Ta$_{3}$Cu$_{5}$ (space group P4/mmm, no. 123), ε$_{biax}$ = +0.8% in the (001) plane by r²SCAN => density of states within about 0.2 eV of the Fermi level 0.834 states/eV per atom, mean in-plane stress, positive in tension 1.415 GPa
Nb$_{5}$Cr$_{4}$ (space group I4/mmm, no. 139), constrained to the V$_{5}$Cr$_{4}$ lattice by SOGGA => density of states within about 0.2 eV of the Fermi level 0.577 states/eV per atom
Re$_{2}$MoTe$_{6}$ (space group C2/m, no. 12), under an applied pressure of 6 GPa by optB88-vdW => density of states within about 0.2 eV of the Fermi level 0.501 states/eV per atom
HfAuSiAs (space group P4/nmm, no. 129) by HSE => density of states within about 0.2 eV of the Fermi level 0.141 states/eV per atom